Q: What does r2SCAN+rVV10 give for bilayer Mo₆AgTe₆?
A: The normal stiffness per unit area is 43.5 GPa/nm, the tangential stiffness is 18.5 GPa/nm and the vertical distance between the layers' facing surface atoms is 1.44 Å.

Task: estimate the r2SCAN+rVV10 result for bilayer Ti2SbTe2.
Answer: normal stiffness per unit area 55.5 GPa/nm, tangential stiffness 20.0 GPa/nm and vertical distance between the layers' facing surface atoms 3.22 Å